Simulation summary

O-enriched TiN(001)/monoclinic HfO2(010)/TiN(001) heterostructure (O excess of 3.7 nm⁻²), interstitial H (2.2 Å into the monoclinic HfO2(010) from the electrode's outer plane; nearest its centre are H at 0.0 Å, O at 1.0 Å and O at 2.0 Å) in a stack by PBEsol on r2SCAN geometries (remark: atoms' shifts narrowly missed their lab check; one small model of the interface) => initial-state O 1s binding-energy shift caused by the defect (one atom 1.0 Å from the defect's centre) 0.84 eV, initial-state O 1s binding-energy shift caused by the defect (one atom 2.0 Å from the defect's centre) 0.22 eV, initial-state O 1s binding-energy shift caused by the defect (one atom 2.5 Å from the defect's centre) -0.07 eV, initial-state Ti 2p binding-energy shift caused by the defect (one atom 2.5 Å from the defect's centre) -0.15 eV, initial-state O 1s binding-energy shift caused by the defect (one atom 2.6 Å from the defect's centre) 0.00 eV, initial-state Hf 4f binding-energy shift caused by the defect (one atom 2.6 Å from the defect's centre) 0.36 eV